First-principles data

Formula & Space group & System & Method & Mean phonon thermal conductivity κph for 20 nm grains at 300 K from the Boltzmann transport equation with r2SCAN force constants and an altered mass for one atomic species [W/(m·K)] \\
\hline
CoBO₃ & R3̄c & temperature: 300, grain: 20, mass of: Co, mass: 27.0 & Boltzmann equation in r2SCAN, with Co's mass set to 27 & 21.34 \\
Be₂GaF₇ & R3̄ & temperature: 300, grain: 20, mass of: Ga, mass: 27.0 & Boltzmann equation in r2SCAN, with Ga's mass set to 27 & 3.35 \\
ScRhO₃ & R3c & temperature: 300, grain: 20, mass of: Sc, mass: 102.9 & Boltzmann equation in r2SCAN, with Sc's mass set to 102.9 & 5.89 \\